DFT results

MgBi₂O₆ [P4₂/mnm, no. 136], ion: O, by: vacancy, directions: 1 | r2SCAN (on a learned potential's structures, which DFT didn't relax again where its forces were small, with any size correction from that potential's own relaxations) | migration barrier for O by vacancies along the easiest path: 0.82 eV
TiBa₂O₄ [I4/mmm, no. 139] | r2SCAN (on a learned potential's structures, which DFT didn't relax again where its forces were small, with any size correction from that potential's own relaxations) | migration barrier for O by vacancies along the easiest path: 0.54 eV
Fe₄Mn₃LaO₁₂ [Im-3, no. 204] | r2SCAN+U (on a learned potential's structures, which DFT didn't relax again where its forces were small, with any size correction from that potential's own relaxations) | migration barrier for O by vacancies along the easiest path: 0.79 eV
HfMgO₃ [R-3, no. 148], ion: O, by: vacancy, directions: 1 | r2SCAN (on a learned potential's structures, which DFT didn't relax again where its forces were small, with any size correction from that potential's own relaxations) | migration barrier for O by vacancies along the easiest path: 0.89 eV
Ni2SiO4 [Fd-3m], ion: O, by: vacancy, directions: 1 | r2SCAN+U+rVV10 (on a learned potential's structures, which DFT didn't relax again where its forces were small, with any size correction from that potential's own relaxations) (remark: here with no correction for the supercell's size) | migration barrier for O by vacancies along the easiest path: 1.69 eV